{"formula": "a-InGaZnO (In:Ga:Zn = 3:2:1)", "case": "O atom (bonded to 2 In and 1 Ga at 1.86 to 2.20 Å), defect-free, melt-quenched sample 7", "xc": "LAK on r2SCAN geometries", "remark": "such values missed their lab check; a learned potential made the glass", "quadrupole coupling C_Q of ¹⁷O [MHz]": -3.18}
{"formula": "amorphous Ga-Zn mixed oxide with a molar Ga-to-Zn ratio of 2:1", "case": "O atom (bonded to 2 Ga and 1 Zn at 1.85 to 1.95 Å), defect-free, melt-quenched sample 6", "xc": "LAK on r2SCAN geometries", "remark": "such values missed their lab check; a learned potential made the glass", "quadrupole coupling C_Q of ¹⁷O [MHz]": -3.36}
{"formula": "amorphous In-Ga oxide (In:Ga = 1:5)", "case": "O atom (bonded to 2 In and 1 Ga; 3.05 Å from the defect) at an O vacancy holding one H (charge -1; as H on metal; the missing O was bonded to 1 In and 2 Ga; nearest metals Ga at 1.7 Å, In at 1.8 Å, Ga at 2.2 Å, Ga at 3.2 Å and Ga at 3.3 Å)", "xc": "DFT-r2SCAN", "remark": "such values missed their lab check; a learned potential made the glass; metals trap two of the electrons, and in HSE06 such forms are almost never as stable as charge +1", "quadrupole coupling C_Q of ¹⁷O [MHz]": 4.78, "field-gradient asymmetry η": 0.55}
{"formula": "amorphous Ga-Zn mixed oxide with a molar Ga-to-Zn ratio of 1:5", "case": "O atom (bonded to 1 Ga and 3 Zn; 3.75 Å from the defect) at interstitial H (charge -1; as a hydroxyl; nearest metals Zn at 2.3 Å, Zn at 2.3 Å, Zn at 2.4 Å, Zn at 2.4 Å and Zn at 2.5 Å)", "xc": "HSE06 on r2SCAN geometries", "remark": "such values missed their lab check; a learned potential made the glass; it may ionize in a larger cell; metals trap two of the electrons, and in HSE06 such forms are almost never as stable as charge +1; includes a lasting rearrangement of the glass", "quadrupole coupling C_Q of ¹⁷O [MHz]": 3.03}
{"formula": "amorphous Ga-Zn mixed oxide with a molar Ga-to-Zn ratio of 1:2", "case": "O atom (bonded to 1 Ga and 3 Zn; 2.70 Å from the defect) at interstitial H (charge -1; as a hydroxyl; nearest metals Zn at 2.4 Å, Zn at 2.6 Å, Zn at 2.6 Å, Zn at 2.6 Å and Zn at 2.7 Å)", "xc": "DFT-r2SCAN", "remark": "such values missed their lab check; a learned potential made the glass; metals trap two of the electrons, and in HSE06 such forms are almost never as stable as charge +1; includes a lasting rearrangement of the glass", "quadrupole coupling C_Q of ¹⁷O [MHz]": -2.09, "field-gradient asymmetry η": 0.46}
{"formula": "amorphous In-Ga oxide (In:Ga = 3:1)", "case": "O atom (bonded to 3 In and 1 Ga at 2.10 to 2.28 Å), defect-free, quenched sample 5", "xc": "r2SCAN with semicore states", "remark": "such values missed their lab check; a learned potential made the glass; the sign means little, as η is near 1", "quadrupole coupling C_Q of ¹⁷O [MHz]": -3.22}
{"formula": "amorphous In-Ga mixed oxide with a molar In-to-Ga ratio of 1:1", "case": "O atom (bonded to 3 In and 1 Ga; 3.20 Å from the defect) at interstitial H (charge +1; as a hydroxyl; nearest metals Ga at 2.4 Å, Ga at 2.5 Å, In at 2.6 Å, In at 2.6 Å and In at 2.7 Å)", "xc": "LAK on r2SCAN geometries", "remark": "such values missed their lab check; a learned potential made the glass", "quadrupole coupling C_Q of ¹⁷O [MHz]": -3.12}
{"formula": "amorphous In-Ga mixed oxide with a molar In-to-Ga ratio of 1:2", "case": "O atom (bonded to 1 In and 2 Ga; 3.76 Å from the defect) at an O vacancy holding two H (charge +2; as one H on metal and a hydroxyl; the missing O was bonded to 2 In and 1 Ga; nearest metals Ga at 1.9 Å, In at 2.7 Å, Ga at 3.0 Å, Ga at 3.2 Å and In at 3.4 Å)", "xc": "DFT-r2SCAN", "remark": "such values missed their lab check; a learned potential made the glass", "quadrupole coupling C_Q of ¹⁷O [MHz]": 5.73, "field-gradient asymmetry η": 0.29}
{"formula": "amorphous In-Ga-Zn oxide (In:Ga:Zn = 1:2:1)", "case": "O atom (bonded to 2 Ga and 1 Zn; 2.82 Å from the defect) at an O vacancy holding one H (charge +1; as H on metal; the missing O was bonded to 1 In, 1 Ga and 1 Zn; nearest metals Ga at 1.8 Å, Zn at 2.3 Å, In at 2.6 Å, Ga at 3.2 Å and Zn at 3.3 Å)", "xc": "DFT-r2SCAN", "remark": "such values missed their lab check; a learned potential made the glass; the sign means little, as η is near 1", "quadrupole coupling C_Q of ¹⁷O [MHz]": -3.98, "field-gradient asymmetry η": 0.95}
{"formula": "amorphous In-Ga oxide (In:Ga = 2:1)", "case": "O atom (bonded to 2 In and 1 Ga; 2.89 Å from the defect) at an O vacancy (charge 0; the missing O was bonded to 2 In and 1 Ga; nearest metals Ga at 1.6 Å, In at 2.0 Å, In at 2.6 Å, In at 3.1 Å and In at 3.4 Å)", "xc": "DFT-r2SCAN", "remark": "such values missed their lab check; a learned potential made the glass", "quadrupole coupling C_Q of ¹⁷O [MHz]": 6.09, "field-gradient asymmetry η": 0.08}
{"formula": "amorphous In-Zn mixed oxide with a molar In-to-Zn ratio of 5:1", "case": "O atom (bonded to 4 In; to 3 In without the defect; 2.53 Å from the defect) at an O vacancy with one H 4.1 Å away (charge +1; as H on metal; the missing O was bonded to 4 In; the metals nearest to the vacant site are In at 2.2 Å, In at 2.3 Å, In at 2.5 Å, In at 2.7 Å and Zn at 2.9 Å)", "xc": "DFT-r2SCAN", "remark": "such values missed their lab check; a learned potential made the glass", "quadrupole coupling C_Q of ¹⁷O [MHz]": 3.07, "field-gradient asymmetry η": 0.46}
{"formula": "a-InGaZnO (In:Ga:Zn = 2:3:1)", "case": "O atom (bonded to 1 In and 2 Ga; 3.06 Å from the defect) at an O vacancy (charge 0; the missing O was bonded to 2 Ga and 1 Zn; nearest metals Ga at 1.5 Å, Zn at 1.8 Å, In at 2.5 Å, Ga at 3.0 Å and Zn at 3.2 Å)", "xc": "HSE06 on r2SCAN geometries", "remark": "such values missed their lab check; a learned potential made the glass", "quadrupole coupling C_Q of ¹⁷O [MHz]": 6.23}
{"formula": "a-InGaZnO (In:Ga:Zn = 1:1:4)", "case": "O atom (bonded to 1 In, 1 Ga and 2 Zn; 3.21 Å from the defect) at interstitial H (charge -1; as H on metal; nearest metals Zn at 1.6 Å, Zn at 1.7 Å, In at 2.9 Å, In at 2.9 Å and Zn at 3.0 Å)", "xc": "DFT-r2SCAN", "remark": "such values missed their lab check; a learned potential made the glass; usually not the lowest form at this charge", "quadrupole coupling C_Q of ¹⁷O [MHz]": 1.88, "field-gradient asymmetry η": 0.58}
{"formula": "amorphous-phase Ga2O3", "case": "O atom (bonded to 3 Ga; 3.33 Å from the defect) (the higher in coupling of 2 such) at an O vacancy (charge +2; the missing O was bonded to 3 Ga; nearest metals Ga at 1.7 Å, Ga at 2.0 Å, Ga at 2.8 Å, Ga at 3.3 Å and Ga at 3.3 Å)", "xc": "HSE06 on r2SCAN geometries", "remark": "such values missed their lab check; a learned potential made the glass; includes a lasting rearrangement of the glass", "quadrupole coupling C_Q of ¹⁷O [MHz]": 6.86}
{"formula": "amorphous Ga-Zn oxide (Ga:Zn = 1:1)", "case": "O atom (bonded to 1 Ga and 3 Zn at 1.91 to 2.08 Å), defect-free, quenched sample 7", "xc": "LAK on r2SCAN geometries", "remark": "such values missed their lab check; a learned potential made the glass", "quadrupole coupling C_Q of ¹⁷O [MHz]": 1.57}
{"formula": "amorphous Ga-Zn oxide (Ga:Zn = 5:1)", "case": "O atom (bonded to 3 Ga; to 4 Ga without the defect; 2.87 Å from the defect) at an O vacancy holding one H (charge +1; as H on metal; the missing O was bonded to 3 Ga and 1 Zn; nearest metals Ga at 1.7 Å, Ga at 2.1 Å, Ga at 2.3 Å, Zn at 2.8 Å and Ga at 3.5 Å)", "xc": "HSE06 on r2SCAN geometries", "remark": "such values missed their lab check; a learned potential made the glass", "quadrupole coupling C_Q of ¹⁷O [MHz]": -3.54}
{"formula": "a-InGaZnO (In:Ga:Zn = 2:1:1)", "case": "O atom (bonded to 2 In and 1 Ga; 2.62 Å from the defect) at an O vacancy with one H 2.3 Å away (charge -1; as H on metal; the missing O was bonded to 1 In and 2 Ga; the metals nearest to the vacant site are Ga at 1.7 Å, In at 1.7 Å, Ga at 2.2 Å, Zn at 3.2 Å and In at 3.2 Å)", "xc": "HSE06 on r2SCAN geometries", "remark": "such values missed their lab check; a learned potential made the glass; it may ionize in a larger cell; metals trap two of the electrons, and in HSE06 such forms are almost never as stable as charge +1", "quadrupole coupling C_Q of ¹⁷O [MHz]": 5.59}
{"formula": "amorphous In-Ga-Zn oxide (In:Ga:Zn = 1:3:2)", "case": "O atom (bonded to 1 In, 1 Ga and 1 Zn at 1.87 to 2.13 Å), defect-free, quenched sample 8", "xc": "r2SCAN with semicore states", "remark": "such values missed their lab check; a learned potential made the glass", "quadrupole coupling C_Q of ¹⁷O [MHz]": 4.10}
{"formula": "amorphous In-Ga-Zn oxide (In:Ga:Zn = 1:1:2)", "case": "O atom (bonded to 3 In and 1 Zn; 3.19 Å from the defect) at an O vacancy with one H 2.2 Å away (charge -1; as H on metal; the missing O was bonded to 2 Ga and 1 Zn; the metals nearest to the vacant site are Ga at 1.6 Å, Zn at 1.7 Å, Ga at 2.7 Å, Zn at 3.1 Å and Zn at 3.2 Å)", "xc": "LAK on r2SCAN geometries", "remark": "such values missed their lab check; a learned potential made the glass; metals trap two of the electrons, and in HSE06 such forms are almost never as stable as charge +1; includes a lasting rearrangement of the glass", "quadrupole coupling C_Q of ¹⁷O [MHz]": 1.73}
{"formula": "amorphous In-Ga-Zn oxide (In:Ga:Zn = 1:4:1)", "case": "O atom (bonded to 3 Ga and 1 Zn; 2.84 Å from the defect) at an O vacancy holding one H (charge +1; as H on metal; the missing O was bonded to 2 Ga; nearest metals Ga at 1.8 Å, Ga at 2.4 Å, Zn at 2.7 Å, Ga at 2.9 Å and Zn at 3.0 Å)", "xc": "DFT-r2SCAN", "remark": "such values missed their lab check; a learned potential made the glass", "quadrupole coupling C_Q of ¹⁷O [MHz]": 2.35, "field-gradient asymmetry η": 0.52}
{"formula": "amorphous InGaZnO4 (cooled at 270 K/ps)", "case": "O atom (bonded to 1 In and 2 Zn; 3.77 Å from the defect) at two interstitial H from a split H2 (charge 0; as one H on metal and a hydroxyl; the metals nearest to either H are Zn at 1.7 Å, In at 2.1 Å, Zn at 2.5 Å, Zn at 2.5 Å and In at 2.7 Å)", "xc": "DFT-r2SCAN", "remark": "such values missed their lab check; a learned potential made the glass", "quadrupole coupling C_Q of ¹⁷O [MHz]": -3.09, "field-gradient asymmetry η": 0.89}
{"formula": "a-InGaZnO (In:Ga:Zn = 2:1:3)", "case": "O atom (bonded to 1 Ga and 3 Zn; 3.25 Å from the defect) at an O vacancy holding one H (charge +1; as H on metal; the missing O was bonded to 3 In; nearest metals In at 2.1 Å, In at 2.2 Å, In at 2.6 Å, Ga at 2.7 Å and Ga at 3.2 Å)", "xc": "HSE06 on r2SCAN geometries", "remark": "such values missed their lab check; a learned potential made the glass; the sign means little, as η is near 1", "quadrupole coupling C_Q of ¹⁷O [MHz]": 1.40}
{"formula": "amorphous In-Ga-Zn oxide (In:Ga:Zn = 5:1:6)", "case": "O atom (bonded to 2 In and 2 Zn; 3.21 Å from the defect) at interstitial H (charge -1; as H on metal; nearest metals Zn at 1.7 Å, Zn at 1.9 Å, In at 2.3 Å, Zn at 2.5 Å and Zn at 3.1 Å)", "xc": "HSE06 on r2SCAN geometries", "remark": "such values missed their lab check; a learned potential made the glass; usually not the lowest form at this charge; includes a lasting rearrangement of the glass", "quadrupole coupling C_Q of ¹⁷O [MHz]": -1.28}
{"formula": "amorphous In-Zn oxide (In:Zn = 1:3)", "case": "O atom (bonded to 2 In and 2 Zn; 2.52 Å from the defect) at an O vacancy (charge +2; the missing O was bonded to 1 In and 4 Zn; nearest metals Zn at 2.0 Å, Zn at 2.1 Å, Zn at 2.3 Å, In at 2.4 Å and Zn at 3.0 Å)", "xc": "DFT-r2SCAN", "remark": "such values missed their lab check; a learned potential made the glass; includes a lasting rearrangement of the glass", "quadrupole coupling C_Q of ¹⁷O [MHz]": 2.72, "field-gradient asymmetry η": 0.30}